formula & system & method & remark & result \\
\hline
amorphous SiO$_{2}$ with a methylated surface, used as a model of SiOCH, having 2.8 Si-CH$_{3}$ and 1.4 OH per square nanometer & reaction C-H* + RuO4 → C-(RuO4·H)* at a full inhibitor layer of HCOOH (bound by HCOOH + OH* → CHO2* + H2O; 1.4 per nm²), less one molecule per cell,, 1.45 nm² cell, gas at 10 Pa & transition-state theory on ωB97M-V//r²SCAN+rVV10 & not checked against measurements; its electronic state is in doubt; one patch of a glass that a learned potential made; the slab may have a lower form; with estimated vibrations & log10 of the rate constant of the reaction from the adsorbed state in s⁻¹ (250 °C) -0.5 \\
Cu$_{2}$O(100) with a bridging OH density of 5.6 nm⁻², as a model of the native oxide on Cu & reaction O-[C4H12NSi]* + Ru(EtCp)2 → O-Ru(EtCp)* + [C4H12NSi]EtCp (Ru(EtCp)2 = bis(ethylcyclopentadienyl)ruthenium) at a full inhibitor layer of bis(dimethylamino)dimethylsilane (bound by SiMe2(NMe2)2 + H* → SiC4H12N* + C2H7N; 1.4 per nm²), 1.43 nm² cell, gas at 10 Pa & transition-state theory on HSE06-D3(BJ)//r²SCAN+rVV10 & not checked against measurements; from a constrained structure, not a true saddle; with estimated vibrations & log10 of the rate constant of the reaction from the adsorbed state in s⁻¹ (250 °C) -33.5 \\
amorphous Si$_{3}$N$_{4}$ surface with 4.3 NH$_{2}$ nm⁻² and 4.3 NH nm⁻² & reaction [C6H4N3]* + HfCp(NMe2)3 → NMe2* + [C6H4N3]Hf(C5H5)(NMe2)2 (HfCp(NMe2)3 = (cyclopentadienyl)tris(dimethylamido)hafnium) at a full inhibitor layer of benzotriazole (bound by benzotriazole + NH2* → C6H4N3* + NH3; 3.4 per nm²), less one molecule per cell,, 1.16 nm² cell, gas at 10 Pa & transition-state theory on optB88-vdW//r²SCAN+rVV10 & not checked against measurements; its edge-sharing tetrahedra may be unusually reactive; one patch of a glass that a learned potential made; the slab has a lower form; with estimated vibrations & log10 of the rate constant of the reaction from the adsorbed state in s⁻¹ (250 °C) -14.1 \\
amorphous TiO2 with 4.1 OH per nm² & reaction O-H* + Ru(tmm)(CO)3 → O-Ru(CO)3(tmm·H)* (Ru(tmm)(CO)3 = tricarbonyl(trimethylenemethane)ruthenium) at a full inhibitor layer of trimethoxy(propyl)silane (bound by Si(nPr)(OMe)3 + H* → SiC5H13O2* + CH4O; 2.0 per nm²), 1.46 nm² cell, gas at 10 Pa & transition-state theory on optB88-vdW//r²SCAN+rVV10 & not checked against measurements; one patch of a glass that a learned potential made; with estimated vibrations & log10 of the rate constant of the reaction from the adsorbed state in s⁻¹ (250 °C) -6.0 \\
amorphous HfO2 with 6.7 OH per nm² & reaction MoO2Cl2 → MoO2Cl* + Cl* at a full inhibitor layer of acetylacetone (enol) (bound by Hacac + OH* → C5H7O2* + H2O; 3.3 per nm²), less one molecule per cell,, 1.19 nm² cell, gas at 10 Pa & transition-state theory on rev-vdW-DF2//r²SCAN+rVV10 & not checked against measurements; from a constrained structure, not a true saddle; one patch of a glass that a learned potential made; the top may be a constrained point on the way into the layer; with estimated vibrations & log10 of the rate constant of the reaction from the adsorbed state in s⁻¹ (400 °C) 3.2 \\
clean Cu(111) & reaction [C6H13S]* + Ru(EtCp)2 → EtCp* + [C6H13S]Ru(EtCp) (Ru(EtCp)2 = bis(ethylcyclopentadienyl)ruthenium) at a full inhibitor layer of hexanethiol (bound by HexSH → C6H13S* + ½ H2; 6.1 per nm²), less one molecule per cell,, 1.48 nm² cell, gas at 10 Pa & transition-state theory on optB88-vdW//r²SCAN+rVV10 & not checked against measurements; a lower path may exist; an inhibitor lifts off the surface, over an unknown barrier; from a constrained structure, not a true saddle; with estimated vibrations & log10 of the rate constant of the reaction from the adsorbed state in s⁻¹ (250 °C) -46.1 \\
a-Al$_{2}$O$_{3}$ surface covered with fluorine at 7.2 atoms/nm² & reaction SiMe3(NMe2) → SiMe3* + NMe2* (SiMe3(NMe2) = (dimethylamino)trimethylsilane), 1.11 nm² cell, gas at 10 Pa & transition-state theory on ωB97M-V//r²SCAN+rVV10 & r2SCAN+rVV10 missed its lab check on sticking probabilities; one patch of a glass that a learned potential made; the slab has a lower form; with estimated vibrations & log10 of the rate constant of the reaction from the adsorbed state in s⁻¹ (250 °C) -7.0 \\
clean W(110) & reaction Hf(NMe2)4 → Hf(NMe2)3* + NMe2* (Hf(NMe2)4 = tetrakis(dimethylamido)hafnium) at a full inhibitor layer of isopropanol (bound by iPrOH → C3H7O* + ½ H2; 4.0 per nm²), less one molecule per cell,, 1.48 nm² cell, gas at 10 Pa & transition-state theory on rev-vdW-DF2//r²SCAN+rVV10 & not checked against measurements; the inhibitors move aside, over an unknown barrier; with estimated vibrations & log10 of the rate constant of the reaction from the adsorbed state in s⁻¹ (250 °C) -8.5 \\